[rMS-RPBEl] Au2Cu3 (space group I4/mmm), (101) surface, 9.0 Å film: N(E) within ~0.2 eV of EF = 0.290 states/eV per atom
[DFT (PBEsol)] (110) ScRhCoIn surface (space group F-43m), 4.4 Å film: N(E) within ~0.2 eV of EF = 0.969 states/eV per atom
[DFT-LDA] Au2Sb (space group P63/mmc): N(E) within ~0.2 eV of EF = 0.328 states/eV per atom
[vdW-DF-C09] HfTi7N4 (space group Imm2), (010) surface, 10.4 Å film: N(E) within ~0.2 eV of EF = 0.773 states/eV per atom
[r2SCAN+rVV10] (100) V2Sn surface (space group I4/mmm), 8.1 Å film: N(E) within ~0.2 eV of EF = 0.818 states/eV per atom
[r2SCAN meta-GGA] TiAgIn (space group C2/m): N(E) within ~0.2 eV of EF = 0.447 states/eV per atom, spin polarisation near the Fermi level = 21.41 %, largest single-site spin moment (m_max) = 0.965 μ_B
[DFT (PBEsol)] Tl2RuCl2Br4 (space group C2/m): N(E) within ~0.2 eV of EF = 0.539 states/eV per atom, spin polarisation near the Fermi level = -91.39 %, largest single-site spin moment (m_max) = 1.200 μ_B
[DFT-LDA] K2CuO2, (110) slab, about 11 Å thick (on the ordered crystal's own axes) (remark: doubtful: the run may have ended in a false, metastable or unconverged electronic or spin state): N(E) within ~0.2 eV of EF = 1.578 states/eV per atom, largest single-site spin moment (m_max) = 0.003 μ_B
[DFT (PBEsol)] (110) HfTiPdCu surface (space group P4mm), 9.1 Å film: N(E) within ~0.2 eV of EF = 0.731 states/eV per atom
[DFT (PBEsol)] InAu2Sb (space group P-6m2): N(E) within ~0.2 eV of EF = 0.335 states/eV per atom, ⟨vF⟩ = 9.639 10⁵ m/s
[DFT (PBEsol)] SrMgIrO6 (space group P312): N(E) within ~0.2 eV of EF = 0.593 states/eV per atom, G_VRH = 33.73 GPa, isotropic Young's modulus in the Voigt–Reuss–Hill (VRH) scheme = 89.11 GPa, elastic modulus C11 = 149.7 GPa, elastic modulus C12 = 78.52 GPa, elastic modulus C13 = 57.48 GPa
[HSE06 hybrid DFT] Pt4Zn3Ga (space group I4/mmm): N(E) within ~0.2 eV of EF = 0.167 states/eV per atom